Compound & Symmetry & Theory & Remark & Result \\
\hline
orthorhombic Zr5Rh6In & Immm, orthorhombic & r2SCAN & - & dNN(Zr–Rh) 2.77 Å; dNN(Rh–In) 2.87 Å \\
monoclinic Mo3Al2Ge4 & C2, monoclinic & r2SCAN & metallic, and in good metals electrons carry most of the heat & Pugh ratio (K/G) 1.40; longitudinal speed of sound 6.67 km/s; vt 4.04 km/s; average elastic wave velocity vm 4.46 km/s; Debye temperature θD 539 K; minimum lattice thermal conductivity κ_min 1.4 W/m-K \\
tetragonal Ti2CoIr & P4/mmm, tetragonal & r2SCAN & - & dNN(Ti–Co) 2.65 Å; dNN(Ti–Ir) 2.65 Å \\
rhombohedral Mg3HfFe8 & R3m, rhombohedral & r2SCAN & - & Hf local moment -0.64 Bohr magnetons \\
orthorhombic FeZrTe2 & Pmna, orthorhombic & r2SCAN+rVV10 & - & dNN(Fe–Te) 2.58 Å; dNN(Fe–Zr) 2.75 Å \\
hexagonal Rh6In3Sn2B2 & P-62m, hexagonal & r2SCAN & - & imaginary part of the dielectric constant due to interband transitions at 0.5 eV 52; imaginary part of the dielectric constant due to interband transitions at 0.75 eV 53; imaginary part of the dielectric constant due to interband transitions at 1 eV 39; imaginary part of the dielectric constant due to interband transitions at 1.25 eV 23; imaginary part of the dielectric constant due to interband transitions at 1.5 eV 21; imaginary part of the dielectric constant due to interband transitions at 2 eV 15 \\
HgZnSe2 & R3m & r2SCAN+rVV10 & - & Vzz(Zn) -0.57 ×10²¹ V/m²; asymmetry parameter of the electric field gradient at Zn 0.00; unsigned quadrupole coupling constant (QCC) of Zn 1.67 MHz; position of the highest-frequency peak in the zinc NQR spectrum 0.502 MHz \\
orthorhombic ZnRu(NH3)4(NO)(OH)Cl4 & Cmc21, orthorhombic & r2SCAN+rVV10 & - & Vzz(Zn) -2.39 ×10²¹ V/m²; asymmetry parameter of the electric field gradient at Zn 0.23; unsigned quadrupole coupling constant (QCC) of Zn 7.05 MHz; position of the highest-frequency peak in the zinc NQR spectrum 2.09 MHz; Vzz(Ru) 6.75 ×10²¹ V/m²; asymmetry parameter of the electric field gradient at Ru 0.06 \\